Calculated properties

formula	symmetry	case	theory	remark	result	experiment
Hf₃FeRh₂	P4/mmm	-	DFT-HSE06	doubtful: the cell isn't fully relaxed	net magnetization 0.3 μB per atom	-
CoIn₂	P4/mmm	-	AM05	-	electronic DOS in a window of about ±0.2 eV centered on the Fermi energy 0.679 states/eV per atom; Fermi-surface average of v_F 4.772 10⁵ m/s	-
B2PAs	I-42d	-	PET-OMAD-S (machine-learned potential)	without LO-TO splitting	highest optical phonon frequency at Γ 775 cm-1	-
ZnI₂	P3̄m1	constrained to the ZnAt₂ lattice	DD-r²SCANH	-	calculated smallest direct gap 4.057 eV	unstrained ZnI2 (I41/acd): band gap 4.75 eV
Ta₃Cu₂Al₃	P3m1	-	revTPSS	doubtful: it includes the strain energy of another functional's geometry	E_form 0.0 eV per atom	-
Cr₂Co	Fd3̄m	(111) biaxial strain, ε_∥ = -1.5%, ε_⊥ = 0	DFT-HSE06	-	softest optical mode frequency at q = 0 (negative if unstable) -245.4 cm-1	-
SrNiAgGa	R3m	constrained to the SrNiCuGa lattice	MACE-MPA-0 (machine-learned potential)	without LO-TO splitting	highest optical phonon frequency at Γ 208 cm-1	-
NbS₂	C2/m	-	PBEsol+DMFT	-	calculated E_gap 0.0 eV	NbS2 (phase not stated): band gap 0 eV (a metal, no gap)
MnCoAl	P4/nmm	-	DFT-PBEsol	-	net magnetization 0.5 μB per atom	-
MgCd2S2Te	P3m1	+3% biaxial strain in the (0001) plane	DFT-r2SCAN	-	strain-induced change in total energy 13.31 meV atom⁻¹; average in-plane stress (tensile positive) 2.499 GPa	-
K₂PCl₅	I4mm	-	mBEEF	-	E_form -1.4 eV per atom	-
TaPd	Pmma	-	HISS	-	electronic DOS in a window of about ±0.2 eV centered on the Fermi energy 0.683 states/eV per atom; Fermi-surface average of v_F 4.610 10⁵ m/s	-
TiNb2Pt	P42/mmc	-	DFT-PBEsol	-	softest optical mode frequency at q = 0 (negative if unstable) 89.78 cm-1; ρ_ab (phonon-limited, 300 K) 50.07 uOhm cm; phonon-limited resistivity along the c axis at 300 K 27.35 uOhm cm; electron-phonon coupling strength λ 0.391; average distance an electron travels between collisions at 300 K 4.279 nm	-
RbSrSb	P4/nmm	-	DFT-HSE06	-	calculated E_gap 1.8 eV	-
Zr₄Mo₄Al₃Ga	Amm2	-	DFT-r2SCAN	-	V/N 18 Å³ per atom	-
Bi₃InO	Pm3̄m	-	TPSS	-	V/N 25 Å³ per atom	-